Crystal & Space group & System & Functional & Result \\
\hline
β-Si3N4 & P63/m & Au on Si's site, charge +1, spin 1, about C1 symmetry & PBEsol on HSE06 geometries & summed spin population Σρ(Au) 0.35 electrons; summed spin population Σρ(N) 1.58 electrons; summed spin population Σρ(Si) 0.07 electrons \\
Si-I & - & $\mathrm{Au_{Si}}$-$\mathrm{O_{i}}$ associate, spin-1/2 center with charge 0, near-Cs symmetry & HSE & summed spin population Σρ(Au) 0.17 electrons; summed spin population Σρ(O) 0.00 electrons; summed spin population Σρ(Si) 0.83 electrons \\